DFT results

r2SCAN gives SnGe4CSi2 [P1] a mean distance from C to its 4 nearest neighbours of 2.047 Å. HSE06 predicts that Be4SiC3N8 [C2] has a mean distance from C to its 4 nearest neighbours of 1.499 Å and a mean distance from Si to its 4 nearest neighbours of 1.693 Å.